Simulation summary

GGA-PBEsol run on cubic BaSnO3 (space group Pm-3m), Ti substituting for Sn, 1 in 8 finished: cell length a = 4.116 Å, doped-site bond distance d_avg, averaged over the 6 nearest neighbours = 1.998 Å, volumetric strain based on volume per atom = -1.329 %
GGA-PBEsol run on rock-salt PbSe (space group Fm-3m) finished: cell length a = 6.098 Å [observed: a = 6.124 Å (halite, 298 K)]
GGA-PBEsol run on Al3Ni (space group C2/m, #12) finished: cell length a = 8.859 Å, cell parameter along the b axis = 2.797 Å, c lattice constant = 4.600 Å, theoretical density = 4.163 g/cm^3, nearest-neighbor distance averaged over all atoms = 2.564 Å, interaxial angle β in the conventional cell = 102.2 deg [observed: Al3Ni (Pnma): density 3.957 g/cm³ (X-ray)]
GGA-PBEsol run on C15 Fe2Zr, Mo-for-Fe substitution (MoFe), 1 in 16 finished: cell length a = 6.956 Å, doped-site bond distance d_avg, averaged over the 6 nearest neighbours = 2.494 Å, volumetric strain based on volume per atom = 1.545 %
GGA-PBE run on CMgO3 (space group Pnma, #62) finished: cell length a = 5.928 Å, cell parameter along the b axis = 7.644 Å, c lattice constant = 4.383 Å, theoretical density = 2.820 g/cm^3, nearest-neighbor distance averaged over all atoms = 1.457 Å, minimum interatomic distance = 1.290 Å [observed: CMgO3 (R-3c): density 3.037 g/cm³ (298 K)]
GGA-PBE run on ordered SnS1.5Se0.5 (space group Ima2, #46), Te-for-Se substitution (TeSe), 1 in 4 finished: cell length a = 7.683 Å, cell parameter along the b axis = 10.67 Å, c lattice constant = 7.507 Å, doped-site bond distance d_avg, averaged over the 3 nearest neighbours = 2.898 Å, volumetric strain based on volume per atom = 1.622 %
PBE+D3(BJ) run on Sb2SeTe2 (space group C2/m, #12), Cl-for-Te substitution (ClTe) (6-fold site), 1 in 12 finished: cell length a = 7.279 Å, cell parameter along the b axis = 4.235 Å, c lattice constant = 19.34 Å, doped-site bond distance d_avg, averaged over the 6 nearest neighbours = 3.156 Å, volumetric strain based on volume per atom = -0.257 %
LDA run on AsFe2Ga (space group P21, #4) finished: cell length a = 4.541 Å, cell parameter along the b axis = 4.540 Å, c lattice constant = 4.587 Å, theoretical density = 9.008 g/cm^3, nearest-neighbor distance averaged over all atoms = 2.306 Å, interaxial angle β in the conventional cell = 92.23 deg
PBE+D3(BJ) run on TiAsCl (space group P3m1), V substituting for Ti, under -1% of biaxial strain in the (0001) plane, 1 in 9 finished: cell length a = 3.422 Å, c lattice constant = 5.926 Å, doped-site bond distance d_avg, averaged over the 6 nearest neighbours = 2.478 Å, volumetric strain based on volume per atom = 0.087 %
GGA-PBE run on alpha-N4Si3, Ga-for-Si substitution (GaSi) (site 2 of 2), 1 in 12 finished: cell length a = 7.903 Å, c lattice constant = 5.664 Å, doped-site bond distance d_avg, averaged over the 4 nearest neighbours = 1.892 Å, volumetric strain based on volume per atom = 2.425 %
GGA-PBE run on BiS2Tl (space group R-3m, #166), under +1.5% of biaxial strain in the (0001) plane finished: cell length a = 4.219 Å, c lattice constant = 22.00 Å [observed: unstrained BiS2Tl (rhombohedral, R-3m): a = 4.15 Å]
LDA run on CoIrRu (space group P3m1, #156) finished: cell length a = 2.626 Å, c lattice constant = 6.269 Å, theoretical density = 15.63 g/cm^3, nearest-neighbor distance averaged over all atoms = 2.530 Å, minimum interatomic distance = 2.511 Å
GGA-PBE run on PdNiGe (space group Amm2) finished: cell length a = 3.455 Å, cell parameter along the b axis = 11.09 Å, c lattice constant = 6.541 Å, theoretical density = 9.455 g/cm^3, nearest-neighbor distance averaged over all atoms = 2.422 Å, minimum interatomic distance = 2.367 Å [observed: PdNiGe (PbFCl type, P4/nmm): density 9.74 g/cm³ (X-ray density, X-ray diffraction)]
GGA-PBEsol run on PbSSnTe (space group R3m, #160) finished: cell length a = 4.302 Å, c lattice constant = 20.99 Å
GGA-PBEsol run on zinc-blende Sn0.5Ge0.5 finished: cell length a = 6.114 Å, theoretical density = 5.562 g/cm^3, nearest-neighbor distance averaged over all atoms = 2.647 Å, smallest separation between two non-hydrogen atoms = 2.647 Å
r²SCAN run on elpasolite Cs2F6NaY (space group Fm-3m, #225), Zr-for-Y substitution (ZrY), 1 in 4 finished: cell length a = 8.994 Å, doped-site bond distance d_avg, averaged over the 6 nearest neighbours = 2.134 Å, volumetric strain based on volume per atom = -0.633 %